1. InAl4N5 [P21], (10-1) surface: r2SCAN+rVV10 surface energy 2.39 J/m²
2. ZnN2O2F4 [P21/c], (010) surface: r2SCAN+rVV10 surface energy 0.32 J/m²
3. BeSiAs2 [P-4m2, #115], (112) facet: DFT-r2SCAN surface energy 1.00 J/m²
4. Mg2Au [P4/nmm, #129], (101) facet: DFT-r2SCAN surface energy 0.73 J/m²